[r2SCAN meta-GGA] CsIF2 (P63/mmc): harmonic average of the effective mass of holes over crystal directions = 2.093 m_0, elastic modulus C11 = 19.53 GPa, elastic modulus C12 = 11.89 GPa, elastic modulus C13 = 10.97 GPa, elastic modulus C33 = 14.91 GPa
[GFN1-xTB (tight binding)] Pt₂TiS₂Se₄ (P3m1) (remark: doubtful: it relaxed to a cell whose proportions differ from the given one's by over 8%): cell volume per atom = 17.9 Å³ per atom
[MGGAC] rhombohedral elemental bismuth, +1.5% uniaxial strain along [11-20] (remark: doubtful: the k-mesh, or the interpolation on it, may be too coarse): density of electronic states g(E) within roughly 0.2 eV on either side of the Fermi level = 0.053 states/eV per atom
[B3PW91] AlGa₄InP₆ (Pmm2), +2% uniaxial strain along [001]: computed electronic band gap = 2.59 eV
[r2SCAN meta-GGA] Ti2TaNbCu2Al10 (I4/mmm): elastic modulus C33 = 202.0 GPa, elastic modulus C44 = 82.02 GPa, isotropic Poisson ratio (VRH) = 0.238, polycrystalline longitudinal sound velocity = 6.597 km s⁻¹, transverse wave speed cT in a polycrystalline solid = 3.868 km s⁻¹, Debye temperature ΘD from the average sound velocity = 512.4 K
[r2SCAN meta-GGA] Sr10N4SeS3 (P1), -2% biaxial strain in the (010) plane: computed electronic band gap = 1.13 eV
[DFT (PBEsol)] Au₂BaGe (P6₃/mmc): density of electronic states g(E) within roughly 0.2 eV on either side of the Fermi level = 0.440 states/eV per atom
[DFT (PBEsol)] Ni₂Co₂Ru (C2/m): density of electronic states g(E) within roughly 0.2 eV on either side of the Fermi level = 1.445 states/eV per atom, spin polarization P close to the Fermi level = -18.83 %, maximum site-projected spin moment = 1.470 μ_B
[HSE12s] Na2MgZrSeS3 (Pm): computed electronic band gap = 1.79 eV
[r2SCAN meta-GGA] Zr₃Mg₅ (I4/mmm): a = 4.343 Å, unit-cell edge length c = 18.78 Å, D_calc = 3.705 g/cm^3, mean nearest-neighbour distance = 3.076 Å, shortest Zr–neighbor distance in the first coordination shell = 3.071 Å, longest Zr bond length in the first coordination shell = 3.358 Å
[SevenNet-l3i5 (machine-learned potential)] ordered FeCo₂Al₀.₅In₀.₅ (P4/nmm) (remark: without LO-TO splitting): highest optical phonon frequency at Γ = 325 cm^-1
[AK13] C6H6In2F2O4 (P-1), at 0.5 GPa: effective mass of electrons = 1.52 m_0
[HSE06 hybrid DFT] Ga₂In (I4/mmm), +2% uniaxial strain along [100] (remark: doubtful: the k-mesh, or the interpolation on it, may be too coarse): density of electronic states g(E) within roughly 0.2 eV on either side of the Fermi level = 0.314 states/eV per atom, average electron speed at the Fermi level = 13.10 10⁵ m/s
[evGW@r2SCAN] AlHgCsCl₆ (P312): computed electronic band gap = 6.18 eV
[AM05] PbInI₃ (Cmcm): ΔEf = -0.84 eV atom⁻¹
[r2SCAN meta-GGA] CaYZn2Ga2 (P-3m1), +1% biaxial strain in the (0001) plane: cell volume per atom = 21.1 Å³ per atom
[r2SCAN+D3(BJ)] C₂₆H₁₇I₂NO₄ (P-1) (remark: doubtful: the cell isn't fully relaxed): ΔEf = -0.16 eV atom⁻¹
[DFT (PBEsol)] CdBH5 (C2/c), -0.5% biaxial strain in the (001) plane: computed electronic band gap = 2.09 eV
[HSE06 hybrid DFT] NiCuRu₄ (P3m1): cell volume per atom = 12.8 Å³ per atom
[LAK] Ga3PAs2 (I-4m2): cell volume per atom = 22.9 Å³ per atom
[PET-OMat-S (machine-learned potential)] ZnAuNi₂ (P4/mmm), at 5 GPa: cell volume per atom = 12.8 Å³ per atom
[N12] KBiF6 (R-3) (remark: without LO-TO splitting): highest optical phonon frequency at Γ = 536 cm^-1
[HSE06 hybrid DFT] Ir₃Ta (I4/mmm): density of electronic states g(E) within roughly 0.2 eV on either side of the Fermi level = 0.410 states/eV per atom, relative energy E_rel (reference: Pm-3m structure) = 99.41 meV/atom
[DFT (PBEsol)] Zn₄PbTe₅ (R-3m), at 1 GPa (remark: doubtful): density of electronic states g(E) within roughly 0.2 eV on either side of the Fermi level = 0.298 states/eV per atom